| Compound | Symmetry | System | Functional | Remark | Result |
|---|---|---|---|---|---|
| NbTi$_2$B$_4$ | Immm | - | optB88-vdW | - | average DOS within approximately ±0.4 eV of the Fermi level 0.334 states/eV per atom |
| luzonite (Cu$_3$AsS$_4$) | - | point defect In$_{Cu}$ (site 1 of 2), site fraction 1/12 | TM | doubtful: it includes the strain energy of another functional's geometry | ΔE$_{sub}$ 0.2 eV |